First-principles data

1. gaseous SiH2I: ωB97X-D3(BJ) electric dipole moment 0.90 D
2. hydroxylated (0001) surface of wurtzite ZnO with 5.6 nm⁻² bridging OH, after Br-for-OH exchange of 3.7 nm⁻², surface area of 1.08 nm² per cell: r²SCAN+rVV10 (remark: the polar slab has an unscreened field) ΔV_vac relative to the unmodified surface, referenced to the bulk-like potential in the slab interior 2.35 eV
3. α-In2Se3-type Ga2Se3 monolayer, at -2% biaxial strain, in a form with sixfold metals and the middle anion moved along a lattice vector, on the polar form's lattice: DFT (PBEsol) (remark: not checked against measurements; the gap closes away from the polar form, so it's sensitive to the k-mesh) relative energy with respect to the polar structure 87.14 meV per 5-atom cell
4. beta-silicon nitride (space group P63/m), Sn substitutional on Si (SnSi), ground-state structure at each charge state q: HSE06 hybrid DFT (remark: not checked against measurements) Fermi level above EV at which the stable charge state changes between 0 and -2, for a hydrostatic volume change of -1.5% 4.238 eV, Fermi level above EV at which the stable charge state changes between 0 and -2, for a hydrostatic volume change of +1.5% 4.272 eV, Fermi level above EV at which the stable charge state changes between 0 and -2, with -2% biaxial strain in the (001) plane 4.299 eV, Fermi level above EV at which the stable charge state changes between 0 and -2, with +2% biaxial strain in the (001) plane 4.158 eV, ε(0/-2) − E_VBM for the lowest-energy orientation under [100] uniaxial stress at -1% strain 4.215 eV, ε(0/-2) − E_VBM for the lowest-energy orientation under [100] uniaxial stress at +1% strain 4.192 eV
5. SiF2(ads) → SiF(ads) + F(ads) on Si-terminated tetragonal WSi2(112): RPBE//rev-vdW-DF2 (remark: the surface itself rearranges) forward activation barrier from the adsorbed reactant 0.81 eV, transition-state energy referenced to the vapor-phase reactant -0.59 eV
6. one He atom on free-standing pristine monolayer 1T-HfS2, at the transition state for passing through: r²SCAN+rVV10 (remark: bonds of the sheet break open) net spin moment 0.00 μ_B
7. aluminum (space group Fm-3m), (111) cleavage through a layer of substitutional Bi on Al sites, bismuth sheet concentration 3.63/nm², equivalent to 1 in every 4 primitive planar cells, neutral supercell, split at an interlayer distance of 2.30 Å: r²SCAN+rVV10 on r²SCAN geometries (remark: not checked against measurements; the guests' form in the crystal is probably only metastable) change in unrelaxed cleavage energy per Bi atom with respect to the pristine crystal -1.08 eV, maximum traction under rigid separation (estimated at the r2SCAN peak-traction opening) 8.53 GPa, relative change in maximum cleavage stress with respect to the pristine crystal, estimated at the separation where the r²SCAN traction peaks -39.1 %
8. disordered RuO2 layer on Ru(0001), with 3.8 OH per nm² (a model of ruthenium's native oxide), reaction [C6H5N]H* + Hf(NMe2)4 → [C6H5N]Hf(NMe2)3* + HNMe2 (Hf(NMe2)4 = tetrakis(dimethylamido)hafnium) at a full inhibitor layer of aniline (bound by aniline + OH* → C6H6N* + H2O; 3.8 per nm²), less one molecule per cell,, 1.57 nm² surface unit cell, gas-phase pressure of 10 Pa: transition-state theory on optB88-vdW//r²SCAN+rVV10 (remark: not checked against measurements; its electronic state is in doubt; one patch of a glass that a learned potential made; with estimated vibrations) log₁₀ of the net reaction rate per surface site (s⁻¹) at 150 °C, side reactions ignored -3.4, log₁₀ of the net reaction rate per surface site (s⁻¹) at 250 °C, side reactions ignored -3.7, log₁₀ of the net reaction rate per surface site (s⁻¹) at 350 °C, side reactions ignored -3.9